First-principles data

We ran HSE06 ΔSCF on r2SCAN+rVV10 geometries on a C atom (in C5H10O2; bonded to 2 O and C, and to C of the surface) of reacted tBuCOOH (turned into C6H13O2 (with CH3 from the slab, on Si)) on amorphous SiO2 with 2.1 OSiMe3 and 2.1 OH per nm² (coverage 0.69 per nm²) (remark: its lab check passed, but had no case like this; one small patch, and a learned potential made the glass; the surface is metastable, as it has a lower form; other products may be lower) and found that its C 1s BE (vs. E_vac of the adsorbate-free surface, one-point calibration to experiment) is 292.45 eV.
We ran PBEsol ΔSCF on r2SCAN+rVV10 geometries on a C atom (bonded to 3 H and C; 3.5 Å above the adsorbate-free surface's top heavy atom; one of 3 alike) of intact adsorbed SiH2(NEt2)2 on beta-Si3N4 (0001) (clean surface) (surface coverage 0.67 nm⁻²) (remark: its lab check passed, but had no case like this; the surface is metastable, as it has a lower form; partly dissociated, with a bond stretched by over 18%; at best metastable, as a reacted form is lower) and found that its C 1s BE (vs. E_vac of the adsorbate-free surface, one-point calibration to experiment) is 290.81 eV.
When a C atom (bonded to 3 H and Al; C-Al 1.96 Å) of intact adsorbed AlMe3 on bare, unpassivated (-111) surface of the monoclinic polymorph of HfO2 (surface coverage 0.76 nm⁻²) is calculated with r2SCAN ΔSCF on r2SCAN+rVV10 geometries (remark: its lab check passed, but had no case like this), the C 1s BE (vs. E_vac of the adsorbate-free surface, one-point calibration to experiment) is 288.00 eV.
When a C atom (bonded to 2 C and N) of intact adsorbed aniline on hydroxyl-terminated alpha-Al2O3(0001) with 5.1 terminal and 5.1 bridging OH groups per square nanometer (surface coverage 0.73 nm⁻²) is calculated with r2SCAN ΔSCF on r2SCAN+rVV10 geometries (remark: at best metastable, as a reacted form is lower; a bond of the surface opens), the C 1s BE (vs. E_vac of the adsorbate-free surface, one-point calibration to experiment) is 292.25 eV.